Simulation summary

DD-r²SCAN gives a S_{O} center in baddeleyite (ZrO2) (O site, CN = 3 (Zr), d_avg = 2.09 Å, M = 0 μB (q = 0), 1 μB (q = -1)) (remark: such values missed their lab check) a vertical photoionization energy (electron release from charge -1) of 1.35 eV.
hybrid DFT (HSE06) gives a Se_{O} center in m-HfO2 (3-fold Hf-coordinated O site, mean distance 2.08 Å, total magnetic moment 0 μB for q = +6 and 1 μB for q = +5, metastable configuration for q = +5) (remark: it has rearranged away from the named sites; one charge is never the lowest (negative U); an unsure charge correction; the host also self-traps holes; such energies were too low in their lab check) a vertical photoionization energy (hole release from charge +6) of 3.31 eV.
DFT (r2SCAN) gives a Bi_{Si} center in β-Si3N4 (μ_tot(q = -1) = 0 μB, μ_tot(q = -2) = 1 μB) (remark: it has rearranged away from the named sites; such energies were too low in their lab check) a vertical photoionization energy (electron release from charge -2) of 1.82 eV and a vertical emission energy if radiative (hole capture at charge -2) of 3.17 eV.
HISS gives a Te_{O} center in beta-Ga2O3 (O site, CN = 3 (Ga), d_avg = 1.91 Å, M = 0 μB (q = +4), 1 μB (q = +3)) (remark: the same atoms are lower as another defect; a lower electronic state was found; one charge is never the lowest (negative U); an unsure charge correction; such values missed their lab check) a vertical photoionization energy (electron release from charge +3) of 4.96 eV.
hybrid DFT (HSE06) gives Hf on Si's site next to a vacancy of O in alpha-quartz SiO2 (P3221) (net spin 0 μB at charge 0 and 1 μB at charge -1) (remark: the same atoms are lower as another defect; such energies were too low in their lab check) a vertical photoionization energy (electron release from charge -1) of 1.80 eV and a vertical emission energy if radiative (hole capture at charge -1) of 6.02 eV.
DFT (r2SCAN) predicts that Fe on In's site in bixbyite In2O3 (Ia-3) (on the In site with 6 O neighbours at a mean 2.18 Å, net spin 3 μB at charge +2 and 4 μB at charge +1, in a metastable form at charge +1) (remark: a lower electronic state was found; the host also self-traps holes; such energies were too low in their lab check) has a vertical photoionization energy (hole release from charge +2) of 1.37 eV.
hybrid DFT (HSE06) gives a Pt_{Ga} center in cubic GaAs (μ_tot(q = -1) = 0 μB, μ_tot(q = -2) = 1 μB) (remark: the spin is unsure; a lower electronic state was found; such energies were too low in their lab check) a vertical photoionization energy (electron release from charge -2) of 0.42 eV and a vertical emission energy if radiative (hole capture at charge -2) of 0.93 eV.
hybrid DFT (HSE06) predicts that a Zn_{La} center in hexagonal La2O3 (P-3m1) (μ_tot(q = +2) = 3 μB, μ_tot(q = +1) = 2 μB) (remark: the same atoms are lower as another defect; the spin is unsure; the host also self-traps holes; such energies were too low in their lab check) has a vertical photoionization energy (hole release from charge +2) of 1.64 eV.
HISS predicts that Ga on Zn's site next to a vacancy of O in InGaZnO4 (P2/m) (with its cations ordered, on the O site with 3 In + 1 Zn neighbours at a mean 2.12 Å, net spin 0 μB at charge +3 and 1 μB at charge +2) (remark: one charge is never the lowest (negative U); the pair isn't bound at some charges; such values missed their lab check) has a vertical photoionization energy (electron release from charge +2) of 2.01 eV and a vertical emission energy if radiative (hole capture at charge +2) of 2.03 eV.
DFT (r2SCAN) gives Ga on Hf's site in HfZrO4 (Pc) (net spin 1 μB at charge 0 and 0 μB at charge -1) (remark: the same atoms are lower as another defect; the host also self-traps holes; such energies were too low in their lab check) a vertical photoionization energy (hole release from charge 0) of 1.35 eV.
HISS gives a C_{i} center in 4H-SiC (net spin moment: 2 μB for charge 0, 1 μB for charge -1, metastable defect configuration for charge 0) (remark: such values missed their lab check) a vertical photoionization energy (electron release from charge -1) of 2.07 eV and a vertical emission energy if radiative (hole capture at charge -1) of 1.62 eV.
DD-r²SCAN gives a P_{Al} center in α-Al2O3 (μ_tot(q = -2) = 0 μB, μ_tot(q = -3) = 1 μB) (remark: a lower electronic state was found; one charge is never the lowest (negative U); such values missed their lab check) a vertical photoionization energy (electron release from charge -3) of 4.19 eV and a vertical emission energy if radiative (hole capture at charge -3) of 5.96 eV.
DD-r²SCAN gives As on Si's site next to a vacancy of Si in diamond cubic Si (Fd-3m) (net spin 1 μB at charge 0 and 0 μB at charge -1) (remark: the spin is unsure; a lower electronic state was found; such values missed their lab check) a vertical photoionization energy (electron release from charge -1) of 0.62 eV, a vertical emission energy if radiative (hole capture at charge -1) of 0.53 eV and a vertical photoionization energy (hole release from charge 0) of 1.11 eV.
DFT (r2SCAN) predicts that Ir on Ga's site in wurtzite GaN (P63mc) (net spin 2 μB at charge 0 and 3 μB at charge -1) (remark: such energies were too low in their lab check) has a vertical photoionization energy (electron release from charge -1) of 0.88 eV and a vertical emission energy if radiative (hole capture at charge -1) of 1.49 eV.
DFT (r2SCAN) predicts that the (F_{i} + V_{Ge}) complex in diamond-cubic Ge (Fd-3m) (μ_tot(q = -1) = 2 μB, μ_tot(q = -2) = 1 μB) (remark: the spin is unsure; a lower electronic state was found; such energies were too low in their lab check) has a vertical photoionization energy (electron release from charge -2) of 0.18 eV and a vertical emission energy if radiative (hole capture at charge -2) of 0.27 eV.